crystal	space group	case	theory	remark	log10 of the vacancy concentration per host atom required to trap 50% of the Cl at 100 °C	log10 of the vacancy concentration per host atom required to trap 50% of the Cl at 400 °C	log10 of the vacancy concentration per host atom required to trap 50% of the Cl at 800 °C
Ti2N	P4_2/mnm, #136	V_N–Cl complex	PBEsol on rescaled r²SCAN geometries	not checked against measurements; the lowest interstitial has a host atom off its site, which may take a high barrier to reach; in the undisturbed crystal it would dissolve less, bind to vacancies more strongly and perhaps move faster	-26.7	-14.6	-9.0